Computed values

At the r2SCAN+rVV10 level, the (113) surface plane of orthorhombic Mg8GeSb [#47] shows a work function of 3.79 eV.

According to r2SCAN meta-GGA, the (001) surface plane of tetragonal CaPb5 [#123] has a work function of 3.69 eV.

According to r2SCAN meta-GGA, the (100) surface plane of orthorhombic ScTc2SiC [#63] has a work function of 3.75 eV.

According to r2SCAN meta-GGA, the (21-1) surface plane of monoclinic Pd3Si2 [#11] has a work function of 4.84 eV.